{"formula": "lead cadmium hydride PbCdH4", "sg": "P4/mmm, no. 123", "case": "at 4 GPa", "xc": "PBE", "density of states within about 0.2 eV of the Fermi level [states/eV per atom]": 0.094}